Computed values

## Ni diffusion along the Σ5 (001) twist grain boundary in fcc Cu
PBEsol results
remark: the same calculation in r2SCAN missed its lab check
energy of substitutional Ni relative to the lowest-energy Ni configuration there: 0.00 eV
energy of the Ni–vacancy complex on Cu sites above the most stable Ni configuration there: 0.69 eV